{"formula": "a shorted capacitor of polar (Pca21) HfO2 (111) between Ru(0001) electrodes", "case": "6 cation planes thick, hcp Ru strained to fit the film, abrupt single-domain model, polarization counted from cubic fluorite, with 1/2 N added for each outermost cation at its top interface, polarized toward the top interface", "xc": "LDA on r2SCAN+rVV10 geometries", "remark": "not checked against measurements; includes any change in the interface's reconstruction", "ΔE vs. the stoichiometric interface (ref. N₂, 0 K, uncorrected) [eV per N added]": -1.45}